crystal & symmetry & case & method & remark & result \\
\hline
tantalum molybdenum nitride TaMoN2 & P-6m2 & - & TPSS & - & density of states within about 0.2 eV of the Fermi level 0.472 states/eV per atom; mean Fermi velocity 4.616 10⁵ m/s \\
tantalum platinum sulfide TaPtS4 & P2/m & - & optB88-vdW & - & density of states within about 0.2 eV of the Fermi level 0.581 states/eV per atom \\
Hf2N5Nb2Si & Immm & - & WC & - & density of states within about 0.2 eV of the Fermi level 0.361 states/eV per atom \\
intermetallic PtIr2Al6 & Pmmm & +1% biaxial strain in (001), no Poisson relaxation & r2SCAN & - & density of states within about 0.2 eV of the Fermi level 0.379 states/eV per atom \\
A15 trimolybdenum silicide & - & -3% biaxial strain in (110), no Poisson relaxation & PBEsol & doubtful & density of states within about 0.2 eV of the Fermi level 0.376 states/eV per atom \\
intermetallic Fe5CoPtNi & P4/mmm & under uniaxial strain of +1.6% in the [010] direction & PBEsol & - & density of states within about 0.2 eV of the Fermi level 1.009 states/eV per atom; spin polarisation near the Fermi level -41.42 %; largest spin moment on one atom 2.597 μB; energy relative to the unstrained cell 0.491 meV/atom; uniaxial stress, positive in tension 0.867 GPa \\
intermetallic TiMoCoAl & Pmmm & +3% isotropic strain within the (010) plane & PBE & - & density of states within about 0.2 eV of the Fermi level 1.158 states/eV per atom; mean Fermi velocity 2.875 10⁵ m/s; energy relative to the unstrained cell 20.20 meV/atom; mean in-plane stress, positive in tension 7.379 GPa \\
MoCrB8 & C2/m & +0.8% uniaxial strain along [010] & PBEsol & - & density of states within about 0.2 eV of the Fermi level 0.107 states/eV per atom; energy relative to the unstrained cell 0.646 meV/atom; uniaxial stress, positive in tension 3.569 GPa \\
ordered W0.5Mo0.5N & P-3m1 & - & PW91 & - & density of states within about 0.2 eV of the Fermi level 0.436 states/eV per atom; mean Fermi velocity 7.361 10⁵ m/s \\
lanthanum rhodium silicide LaRhSi3 & I4mm & under +3.6% shear between [100] and [001] & r2SCAN & - & density of states within about 0.2 eV of the Fermi level 0.334 states/eV per atom; energy relative to the unstrained cell 5.128 meV/atom; shear stress 2.555 GPa \\
intermetallic RhCuAl & Imma & at 12 GPa & PBE & - & density of states within about 0.2 eV of the Fermi level 0.443 states/eV per atom \\
sodium bismuth niobium oxide NaBiNb2O6 & P4mm & in the NaBiZr2O6 lattice & PBE & - & density of states within about 0.2 eV of the Fermi level 0.534 states/eV per atom \\